Calculated properties

amorphous InGaZnO_x (In/Ga/Zn molar ratio 1/3/6), O atom (bonded to 2 Ga and 1 Zn; 3.42 Å from the defect) at an O vacancy (charge 0; the missing O was bonded to 1 Ga and 3 Zn; nearest metals Zn at 1.5 Å, Zn at 1.6 Å, Zn at 1.9 Å, Ga at 2.6 Å and Zn at 3.1 Å) by r2SCAN (remark: not checked against measurements; a learned potential made the glass; includes a lasting rearrangement of the glass; with the core hole its sign may differ) → initial-state O 1s core-level binding energy shift relative to the O average in the defect-free film 0.18 eV, initial-state ΔBE(O 1s) vs. the same atom without the defect 0.08 eV
a-InGaZnO4 cooled at a rate of 270 × 10¹² K/s, O atom (bonded to 1 In, 1 Ga and 1 Zn; 3.12 Å from the defect) at interstitial H (charge +1; as a hydroxyl; nearest metals Ga at 2.4 Å, Zn at 2.4 Å, Zn at 2.6 Å, Zn at 2.9 Å and Zn at 3.2 Å) by r2SCAN (remark: not checked against measurements; a learned potential made the glass; without the cell's charged background, about 0.2 eV higher per unit of positive charge; with the core hole its sign may differ) → initial-state O 1s core-level binding energy shift relative to the O average in the defect-free film 0.01 eV, initial-state ΔBE(O 1s) vs. the same atom without the defect 0.45 eV
amorphous InGaZnO_x (In/Ga/Zn molar ratio 4/1/1), O atom (bonded to 3 In; 2.93 Å from the defect) at interstitial H (charge +1; as a hydroxyl; nearest metals Zn at 2.5 Å, In at 2.6 Å, Ga at 2.6 Å, In at 2.7 Å and In at 3.0 Å) by r2SCAN (remark: not checked against measurements; a learned potential made the glass; without the cell's charged background, about 0.2 eV higher per unit of positive charge; with the core hole its sign may differ) → initial-state O 1s core-level binding energy shift relative to the O average in the defect-free film -0.56 eV, initial-state ΔBE(O 1s) vs. the same atom without the defect -0.06 eV
amorphous In-Ga-Zn oxide (In:Ga:Zn = 10:1:1), O atom (bonded to 3 In and 1 Zn; 3.95 Å from the defect) at interstitial H (charge +1; as a hydroxyl; nearest metals Zn at 2.2 Å, In at 2.5 Å, In at 2.6 Å, In at 2.7 Å and In at 2.9 Å) by r2SCAN (remark: not checked against measurements; a learned potential made the glass; without the cell's charged background, about 0.2 eV higher per unit of positive charge; with the core hole its sign may differ) → initial-state O 1s core-level binding energy shift relative to the O average in the defect-free film -0.23 eV, initial-state ΔBE(O 1s) vs. the same atom without the defect 0.07 eV
amorphous InGaZnO_x (In/Ga/Zn molar ratio 5/1/3), O atom (bonded to 2 In and 2 Zn; 2.71 Å from the defect) at an O vacancy holding two H (charge 0; as two H on metals; the missing O was bonded to 3 In and 1 Ga; nearest metals Ga at 1.9 Å, In at 2.3 Å, In at 2.3 Å, In at 2.4 Å and In at 3.5 Å) by r2SCAN (remark: not checked against measurements; a learned potential made the glass; with the core hole its sign may differ) → initial-state O 1s core-level binding energy shift relative to the O average in the defect-free film 0.11 eV, initial-state ΔBE(O 1s) vs. the same atom without the defect 0.10 eV
amorphous Ga2O3, O atom (bonded to 3 Ga; 3.95 Å from the defect) at interstitial H (charge -1; as a hydroxyl; nearest metals Ga at 2.5 Å, Ga at 2.6 Å, Ga at 2.6 Å, Ga at 2.7 Å and Ga at 3.0 Å) by r2SCAN (remark: not checked against measurements; a learned potential made the glass; metals trap two of the electrons, and in HSE06 such forms are almost never as stable as charge +1; without the cell's charged background, about 0.2 eV higher per unit of positive charge; with the core hole its sign may differ) → initial-state O 1s core-level binding energy shift relative to the O average in the defect-free film 0.06 eV, initial-state ΔBE(O 1s) vs. the same atom without the defect 0.03 eV
amorphous InGaZnO_x (In/Ga/Zn molar ratio 2/1/2), O atom (bonded to 1 In, 1 Ga and 1 Zn; 3.30 Å from the defect) at an O vacancy holding two H (charge +2; as one H on metal and a hydroxyl; the missing O was bonded to 1 In, 1 Ga and 2 Zn; nearest metals Zn at 1.8 Å, Zn at 2.0 Å, Ga at 2.2 Å, In at 2.9 Å and Zn at 3.3 Å) by r2SCAN (remark: not checked against measurements; a learned potential made the glass; without the cell's charged background, about 0.2 eV higher per unit of positive charge; with the core hole its sign may differ) → initial-state O 1s core-level binding energy shift relative to the O average in the defect-free film 0.23 eV, initial-state ΔBE(O 1s) vs. the same atom without the defect 0.31 eV
amorphous InGaZnO_x (In/Ga/Zn molar ratio 2/1/1), O atom (of a hydroxyl; neighbours Zn at 1.98 Å (which has 5 O), In at 2.06 Å (5 O); H at 0.985 Å; 0.98 Å from the defect) at interstitial H (charge +1; as a hydroxyl; nearest metals Zn at 2.5 Å, In at 2.5 Å, In at 2.6 Å, Ga at 2.7 Å and In at 3.1 Å) by r2SCAN (remark: not checked against measurements; a learned potential made the glass; without the cell's charged background, about 0.2 eV higher per unit of positive charge; with the core hole its sign may differ) → initial-state O 1s core-level binding energy shift relative to the O average in the defect-free film 0.24 eV, initial-state ΔBE(O 1s) vs. the same atom without the defect 0.50 eV
amorphous InGaZnO_x (In/Ga/Zn molar ratio 3/1/1), O atom (bonded to 3 In and 1 Ga; to 2 In and 1 Ga without the defect; 2.85 Å from the defect) at an O vacancy (charge 0; the missing O was bonded to 3 In and 1 Ga; nearest metals In at 2.1 Å, In at 2.1 Å, Ga at 2.2 Å, In at 2.4 Å and In at 2.6 Å) by r2SCAN (remark: not checked against measurements; a learned potential made the glass; it may ionize in a larger cell; with the core hole its sign may differ) → initial-state O 1s core-level binding energy shift relative to the O average in the defect-free film 0.66 eV, initial-state ΔBE(O 1s) vs. the same atom without the defect 0.46 eV
amorphous InGaZnO_x (In/Ga/Zn molar ratio 1/1/2), O atom (bonded to 1 Ga and 3 Zn; 3.34 Å from the defect) at interstitial H (charge +1; as a hydroxyl; nearest metals Zn at 2.2 Å, Zn at 2.4 Å, Zn at 2.5 Å, Ga at 2.5 Å and In at 2.7 Å) by r2SCAN (remark: not checked against measurements; a learned potential made the glass; without the cell's charged background, about 0.2 eV higher per unit of positive charge; with the core hole its sign may differ) → initial-state O 1s core-level binding energy shift relative to the O average in the defect-free film 0.56 eV, initial-state ΔBE(O 1s) vs. the same atom without the defect 0.65 eV
amorphous ternary oxide containing gallium and zinc in a mole ratio of 5 to 1, O atom (bonded to 3 Ga; 3.16 Å from the defect) at an O vacancy holding one H (charge -1; as H on metal; the missing O was bonded to 2 Ga and 1 Zn; nearest metals Ga at 1.2 Å, Ga at 1.8 Å, Zn at 2.5 Å, Ga at 3.3 Å and Ga at 3.3 Å) by r2SCAN (remark: not checked against measurements; a learned potential made the glass; metals trap two of the electrons, and in HSE06 such forms are almost never as stable as charge +1; without the cell's charged background, about 0.2 eV higher per unit of positive charge; with the core hole its sign may differ) → initial-state O 1s core-level binding energy shift relative to the O average in the defect-free film -0.55 eV, initial-state ΔBE(O 1s) vs. the same atom without the defect -0.20 eV
amorphous In-Ga oxide (In:Ga = 1:2), O atom (bonded to 1 In and 2 Ga; 3.10 Å from the defect) at interstitial H (charge +1; as a hydroxyl; nearest metals Ga at 2.4 Å, In at 2.5 Å, Ga at 2.6 Å, In at 2.7 Å and Ga at 2.8 Å) by r2SCAN (remark: not checked against measurements; a learned potential made the glass; without the cell's charged background, about 0.2 eV higher per unit of positive charge; with the core hole its sign may differ) → initial-state O 1s core-level binding energy shift relative to the O average in the defect-free film -0.18 eV, initial-state ΔBE(O 1s) vs. the same atom without the defect 0.10 eV